DFT results

crystal  space group  system  functional  remark  empty surface states below conduction bottom [eV]  tensile surface stress averaged over directions [N/m]
monoclinic RhSi3P3  No. 4  (001) slab, P termination above SiP  r2SCAN  -  0.17  1.4
tetragonal Ca2ZnN2  No. 139  (001) slab, Ca termination above N  r2SCAN  -  0.37  2.7
wurtzite BeO  No. 186  (21-30) slab, BeO termination above BeO  r2SCAN  -  1.78  -0.8
triclinic BiNiO3  -  (-112) slab, half a plane of O termination above half a plane of O, 2 O and O  r2SCAN+U  -  0.17  1.1
triclinic Zr3(AsO4)4(O2)2  No. 2  (1-11) slab, O (out of 3 O) termination above 2 O (out of 3 O) and O  r2SCAN  -  0.52  1.3
orthorhombic La2SiO4Se  No. 57  (001) slab, half a plane of LaSe termination above O  r2SCAN  -  0.15  1.0
monoclinic Ba2FeO4  No. 14  (001) slab, Ba termination above O  r2SCAN+U  -  0.12  0.6
orthorhombic BaMgH4  No. 63  (001) slab, half a plane of H termination above BaMgH  r2SCAN  -  0.12  0.1
monoclinic C14H16Ag2F6N6O8S2  No. 12  (100) slab, 2 H termination above 2 C and ON2  r2SCAN+rVV10  -  0.40  0.1
delafossite YCuO2  No. 166  (01-15) slab, half a plane of Cu termination above YO2  r2SCAN  -  0.95  1.0
tetragonal Sr3Cu2Sc2O5S2  No. 139  (103) slab, half a plane of Sr termination above S  r2SCAN  -  0.26  1.1
Ba2NH  R-3m  (10-11) surface, ending in half a plane of H over Ba  r2SCAN  -  0.71  0.6
monoclinic GaAl2P3  No. 9  (010) slab, GaAlP2 termination above Al2P2  r2SCAN  -  0.52  0.5
orthorhombic Ho3GaO6  No. 36  (110) slab, O termination above Ho  r2SCAN  4f levels left out  0.31  0.2
tetragonal LaZn2PN4  No. 121  (102) slab, N termination above N and LaZn2P  r2SCAN  -  0.18  -0.3
monoclinic Li4Sr3Si2N6  No. 12  (11-1) slab, Li termination above LiSrN  r2SCAN  -  1.33  0.7
orthorhombic ZnB4O7  No. 63  (010) slab, O termination above 2 B (out of B2O4), Zn, 4 O (out of B2O4) and 2 O  r2SCAN  -  1.83  1.0
Ca3Ge2P4  P21/c  (100) surface, ending in Ca (out of CaGe) over half a plane of P, Ge, 2 Ca, Ge (out of CaGe) and P  r2SCAN  -  0.56  0.0
orthorhombic Sc2GeS4  No. 62  (102) slab, Ge termination above 2 S  r2SCAN  -  0.52  0.4